First-principles data

hydroxylated rutile-SnO₂(110) carrying 4.7 terminal OH nm⁻² and 4.7 bridging OH nm⁻², reaction O-H* + O-Sn(iPr)(NMe2)2* → (O)2Sn(iPr)(NMe2)* + HNMe2 (later ligand exchange; following O-H* + Sn(iPr)(NMe2)3 → O-Sn(iPr)(NMe2)2* + HNMe2; the grafted Sn is bonded to one O of the surface), 1.29 nm² cell / r2SCAN+rVV10 (remark: sensitive to the slab's thickness) / bond distance of the new Sn-O bond in the product state 2.08 Å